Calculations on intermetallic ScTi3Cu2 (#99) with r2SCAN meta-GGA yield an electrons outside the atoms per formula unit of 0.27.

With r2SCAN meta-GGA, we obtain for scandium niobium nitride (Sc2NbN3) (#62) a resistivity times mean free path along worst axis of 22.0 ×10⁻¹⁶ Ω m².

With r2SCAN meta-GGA, we obtain for strontium ruthenium germanide (SrRu2Ge3) (#63) a permittivity at 633 nm (ε1) of -2.1 and a permittivity at 633 nm (ε2) of 13.

With r2SCAN meta-GGA, we obtain for intermetallic Ti3Rh2Zn (#164) a mean Bader basin volume (Ti) of 10.3 Å³, a mean Bader basin volume (Rh) of 22.5 Å³ and a mean Bader basin volume (Zn) of 14.9 Å³.

Calculations on MgSr3Ge2O8 (#15) with r2SCAN meta-GGA yield a shear modulus of 54.7 GPa, a Young's modulus of 138 GPa, a Poisson ratio of 0.26, a density of 4.91 g/cm³, a hydrostatic bulk modulus of 95.9 GPa and a universal anisotropy index of 0.42.

Calculations on barium strontium iridium silicide (BaSrIr2Si2) (#99) with r2SCAN+rVV10 yield an elastic constant (C11) of 157 GPa, an elastic constant (C12) of 48.3 GPa, an elastic constant (C13) of 16.2 GPa, an elastic constant (C33) of 26.6 GPa, an elastic constant (C44) of 16.3 GPa and an elastic constant (C66) of 80.6 GPa.

Calculations on intermetallic Sr2AgZn2 (#12) with r2SCAN meta-GGA yield an absorption of a small sphere in water (400 to 700 nm) of 37 μm²/μm³ and an absorption of a small sphere in water (700 to 1350 nm) of 4.9 μm²/μm³.

Calculations on CmFeC2 (#38) with r2SCAN meta-GGA yield a states at the Fermi level of 0.10 per eV per atom.